Relaxed structures from a DFT study of these cases:
- an O dangling bond (backed by one Si) with F in place of the O near the interface of amorphous SiO2 on monolayer MoS2
- an O dangling bond (backed by one Si) near the interface of amorphous SiO2 on monolayer MoS2

They can include metastable forms and reference structures, such as a clean host or a free molecule. Learned potentials proposed many of the starting structures, and made any amorphous part.

A periodic cell (FH7Mo16O85S32Si41), relaxed in r2SCAN+rVV10:
182
Lattice="12.6898 0 0 0 10.9897 0 0 0 22.2049" pbc="T T T"
S 0.792 0.046 1.51
S 3.964 0.046 1.505
S 7.137 0.045 1.505
S 10.314 0.04 1.504
S 2.38 2.801 1.505
S 5.557 2.794 1.504
S 8.73 2.788 1.505
S 11.901 2.794 1.503
S 0.8 5.547 1.511
S 3.968 5.54 1.513
S 7.139 5.533 1.512
S 10.32 5.538 1.511
S 2.393 8.284 1.543
S 5.554 8.286 1.506
S 8.732 8.295 1.509
S 11.895 8.283 1.517
Mo 0.798 1.879 3.062
Mo 3.969 1.882 3.056
Mo 7.142 1.876 3.062
Mo 10.315 1.874 3.061
Mo 2.384 4.627 3.071
Mo 5.553 4.621 3.067
Mo 8.733 4.618 3.062
Mo 11.902 4.627 3.062
Mo 0.793 7.371 3.076
Mo 3.98 7.366 3.075
Mo 7.146 7.372 3.057
Mo 10.31 7.37 3.068
Mo 2.38 10.129 3.072
Mo 5.552 10.119 3.063
Mo 8.723 10.117 3.062
Mo 11.898 10.118 3.068
S 7.136 0.046 4.621
S 10.301 0.037 4.607
S 0.791 0.052 4.627
S 3.966 0.06 4.612
S 2.385 2.791 4.621
S 5.555 2.789 4.62
S 8.731 2.787 4.622
S 11.904 2.8 4.603
S 0.792 5.538 4.631
S 3.973 5.535 4.63
S 7.145 5.539 4.617
S 10.311 5.535 4.619
S 2.387 8.292 4.629
S 5.569 8.284 4.617
S 8.721 8.286 4.622
S 11.893 8.287 4.631
O 11.184 1.339 7.122
H 11.809 6.656 7.202
F 4.81 9.756 7.173
H 10.81 0.529 7.487
O 10.991 3.94 7.675
H 10.278 8.372 7.729
O 11.056 6.623 7.803
O 9.745 9.182 7.795
O 0.66 2.72 7.933
Si 11.717 2.543 8.049
O 7.241 9.892 8.048
Si 5.694 10.13 8.42
Si 10.846 5.236 8.645
O 5.35 0.661 8.814
Si 8.457 9.086 8.766
O 3.122 2.105 8.889
O 8.05 7.561 9.101
Si 1.565 2.304 9.225
O 9.347 5.291 9.24
O 5.5 3.174 9.446
O 6.634 5.427 9.497
Si 4.584 1.862 9.561
O 11.408 2.217 9.628
O 5.331 9.125 9.616
O 0.936 0.882 9.767
O 11.99 5.083 9.777
Si 8.06 6.116 9.794
O 8.735 9.798 10.189
Si 5.547 4.544 10.298
O 4.079 5.202 10.274
O 1.324 3.426 10.391
O 11.2 10.722 10.416
Si 12.154 1.038 10.46
O 1.633 6.02 10.459
Si 0.575 4.827 10.727
O 3.562 7.69 10.839
Si 4.496 8.963 10.977
Si 3.105 6.186 11.09
Si 9.714 10.69 11.078
O 9.128 1.223 11.151
O 4.433 1.633 11.158
O 3.518 10.227 11.212
O 8.138 6.086 11.414
O 5.873 4.37 11.886
O 12.446 1.435 12.005
O 10.579 5.989 12.003
Si 3.772 0.54 12.145
O 9.164 3.667 12.177
O 5.554 8.839 12.205
O 0.174 4.947 12.312
O 6.998 2.146 12.419
Si 8.623 2.151 12.383
Si 9.165 5.291 12.366
O 0.789 10.049 12.521
O 9.779 10.103 12.593
O 2.376 1.141 12.679
O 3.089 5.893 12.694
O 12.576 7.58 12.758
Si 0.855 0.645 12.895
Si 11.903 6.119 12.919
Si 6.067 3.298 13.075
O 4.777 0.065 13.33
Si 0.728 8.748 13.478
Si 5.827 9.819 13.474
O 7.334 10.369 13.5
O 9.091 1.359 13.739
O 4.67 2.775 13.724
O 2.243 8.197 13.723
Si 8.882 10.725 13.808
O 8.881 5.59 13.918
Si 2.775 6.697 14.065
O 6.886 3.901 14.349
O 0.456 0.856 14.436
O 11.416 6 14.463
O 5.6 8.996 14.833
O 1.589 5.999 14.948
O 4.149 6.778 14.933
O 0.076 9.259 14.888
Si 9.908 6.044 15.076
Si 4.072 2.84 15.238
O 9.354 10.103 15.202
O 2.833 3.843 15.256
O 9.321 7.48 15.53
Si 0.28 10.716 15.583
O 3.564 1.391 15.737
Si 4.858 7.943 15.801
Si 6.782 3.658 15.949
Si 1.805 4.807 16.032
O 5.21 3.4 16.256
O 9.929 4.998 16.305
Si 9.246 8.906 16.278
O 7.626 2.338 16.405
O 11.754 0.205 16.488
O 0.511 3.923 16.494
O 1.631 10.699 16.465
O 3.728 8.743 16.642
O 7.378 4.898 16.816
O 5.95 7.389 16.881
Si 2.677 0.831 16.969
O 7.86 9.143 17.109
O 10.524 8.911 17.246
O 2.438 5.427 17.396
Si 8.861 4.898 17.519
O 9.607 1.082 17.612
O 1.897 2.037 17.705
Si 8.376 2.086 17.835
Si 11.169 0.806 17.862
Si 0.612 3.026 17.87
O 3.648 0.073 18.012
Si 6.679 8.392 17.953
Si 3.872 9.458 18.093
O 11.977 2.172 18.206
O 8.982 3.512 18.339
O 9.177 6.137 18.477
O 5.449 9.307 18.533
O 12.673 8.467 18.69
Si 11.164 9.062 18.722
H 6.785 0.802 18.794
O 7.345 1.563 18.964
Si 2.099 5.227 18.989
O 2.73 8.819 19.036
O 11.287 10.663 19.027
O 0.963 4.052 19.074
O 7.413 7.794 19.262
H 3.913 4.056 19.59
O 1.53 6.58 19.63
Si 1.325 8.181 19.573
Si 8.891 7.213 19.651
O 10.114 8.292 19.703
O 3.434 4.855 19.821
O 0.97 8.817 21.01
O 8.843 6.545 21.112
H 8.048 6.086 21.401
H 1.619 8.739 21.721

A periodic cell (FH7Mo16O85S32Si41), relaxed in HSE06+D3(BJ):
182
Lattice="12.6898 0 0 0 10.9897 0 0 0 22.2049" pbc="T T T"
S 0.801 0.084 1.514
S 3.972 0.084 1.51
S 7.145 0.082 1.509
S 10.322 0.078 1.507
S 2.388 2.838 1.51
S 5.565 2.832 1.51
S 8.738 2.826 1.509
S 11.909 2.831 1.507
S 0.808 5.582 1.515
S 3.976 5.576 1.518
S 7.146 5.568 1.517
S 10.328 5.575 1.514
S 2.401 8.322 1.547
S 5.562 8.323 1.51
S 8.74 8.332 1.511
S 11.902 8.32 1.519
Mo 0.805 1.916 3.047
Mo 3.976 1.919 3.042
Mo 7.15 1.913 3.047
Mo 10.322 1.911 3.045
Mo 8.741 4.656 3.047
Mo 11.91 4.665 3.046
Mo 7.154 7.41 3.04
Mo 10.318 7.407 3.05
Mo 5.56 10.156 3.048
Mo 8.731 10.154 3.044
Mo 2.391 4.664 3.056
Mo 5.561 4.658 3.053
Mo 0.8 7.408 3.058
Mo 3.988 7.403 3.059
Mo 2.388 10.166 3.056
Mo 11.906 10.155 3.05
S 0.799 0.089 4.591
S 3.974 0.097 4.577
S 7.146 0.082 4.584
S 10.309 0.074 4.57
S 2.392 2.828 4.586
S 5.563 2.826 4.586
S 8.739 2.825 4.586
S 11.91 2.838 4.568
S 0.799 5.576 4.594
S 3.98 5.573 4.595
S 7.154 5.577 4.582
S 10.319 5.573 4.582
S 2.394 8.328 4.591
S 5.578 8.32 4.58
S 8.729 8.323 4.583
S 11.901 8.324 4.591
O 11.154 1.379 7.098
F 4.774 9.764 7.142
H 11.819 6.664 7.204
H 10.8 0.562 7.452
O 10.984 3.958 7.688
H 10.214 8.31 7.725
O 11.064 6.633 7.795
O 9.678 9.117 7.772
O 0.645 2.724 7.922
Si 11.704 2.557 8.042
O 7.193 9.87 8.044
Si 5.646 10.125 8.396
Si 10.843 5.258 8.647
O 5.313 0.655 8.79
Si 8.41 9.071 8.763
O 3.104 2.117 8.895
Si 1.544 2.309 9.214
O 9.346 5.328 9.238
O 7.991 7.565 9.158
O 5.49 3.147 9.478
O 6.637 5.387 9.523
Si 4.56 1.847 9.563
O 11.402 2.21 9.615
O 5.254 9.124 9.579
O 0.921 0.884 9.746
O 11.988 5.113 9.776
Si 8.046 6.109 9.818
O 8.72 9.827 10.153
Si 5.547 4.515 10.328
O 4.083 5.174 10.306
Si 12.146 1.034 10.448
O 1.294 3.427 10.377
O 11.183 10.728 10.411
O 1.646 6.009 10.465
Si 0.568 4.835 10.722
O 3.596 7.651 10.886
Si 4.49 8.951 10.974
Si 3.11 6.158 11.117
Si 9.694 10.695 11.063
O 9.116 1.227 11.155
O 4.407 1.583 11.15
O 3.487 10.183 11.241
O 8.132 6.059 11.434
O 5.869 4.347 11.914
O 12.451 1.414 11.992
O 10.566 5.976 12.016
Si 3.752 0.505 12.151
O 9.17 3.654 12.205
O 5.598 8.872 12.156
O 0.165 4.952 12.303
Si 8.627 2.142 12.4
Si 9.161 5.275 12.388
O 7.007 2.144 12.458
O 0.78 10.026 12.537
O 9.743 10.086 12.566
O 2.365 1.11 12.694
O 3.065 5.859 12.714
O 12.542 7.576 12.776
Si 0.842 0.622 12.895
Si 11.89 6.108 12.923
Si 6.076 3.29 13.112
O 4.766 0.045 13.329
Si 0.71 8.729 13.493
Si 5.83 9.814 13.458
O 7.326 10.375 13.532
O 9.11 1.336 13.74
O 2.21 8.152 13.74
O 4.685 2.763 13.762
Si 8.882 10.708 13.802
O 8.883 5.579 13.937
Si 2.757 6.663 14.083
O 0.422 0.842 14.427
O 6.889 3.901 14.381
O 11.416 5.969 14.466
O 5.585 8.955 14.786
O 4.137 6.755 14.931
O 0.073 9.251 14.901
O 1.593 5.958 14.982
Si 9.916 6.027 15.088
O 9.374 10.073 15.181
Si 4.094 2.828 15.275
O 2.844 3.814 15.293
O 9.346 7.464 15.54
Si 0.287 10.709 15.582
O 3.607 1.382 15.786
Si 4.858 7.923 15.779
Si 6.793 3.652 15.979
Si 1.816 4.773 16.066
O 5.226 3.402 16.288
O 9.938 4.991 16.322
Si 9.255 8.894 16.271
O 7.63 2.329 16.427
O 1.658 10.695 16.424
O 11.786 0.191 16.518
O 0.527 3.887 16.532
O 3.741 8.728 16.624
O 7.397 4.883 16.848
O 5.957 7.375 16.849
Si 2.693 0.805 16.983
O 7.858 9.128 17.079
O 10.515 8.91 17.259
O 2.445 5.392 17.428
Si 8.882 4.877 17.541
O 9.627 1.072 17.605
O 1.901 1.991 17.73
Si 8.396 2.068 17.844
Si 11.181 0.789 17.88
Si 0.629 2.99 17.903
Si 6.685 8.37 17.924
O 3.637 0.025 18.03
Si 3.874 9.415 18.085
O 11.991 2.147 18.241
O 9.007 3.487 18.348
O 9.202 6.095 18.518
O 5.452 9.268 18.519
O 12.667 8.458 18.706
Si 11.159 9.048 18.731
H 6.815 0.781 18.81
O 7.38 1.536 18.979
Si 2.099 5.204 19.017
O 2.734 8.755 19.011
O 11.278 10.646 19.043
O 0.99 4.008 19.107
O 7.426 7.77 19.223
O 1.496 6.551 19.634
Si 1.324 8.154 19.573
H 3.921 4.071 19.656
Si 8.892 7.197 19.657
O 10.113 8.274 19.707
O 3.434 4.867 19.862
O 1.012 8.802 21.009
O 8.81 6.567 21.129
H 8.013 6.121 21.419
H 1.66 8.699 21.714
